Calculated properties

When Cs4BaCaH8 (cesium barium calcium hydride) [P4/nmm] is calculated with r2SCAN, the electronic permittivity by r2SCAN is 3.16.
When Zr4SiC2 [Cmcm] is calculated with r2SCAN, the density is 6.11 g/cm³, the energy above competing phases is 58 meV/atom, the cohesive energy is 6.99 eV/atom and the states at Fermi level is 0.44 per eV per atom.
We ran r²SCAN, for its lowest face on Hf8Cd2Al2N5 (hafnium cadmium aluminum nitride) [R3m] and found that its surface energy is 0.85 J/m² and its work function is 4.45 eV.
We ran r2SCAN on an yttrium monoaluminate(121) slab [Pnma] and found that its surface energy is 1.7 J/m2.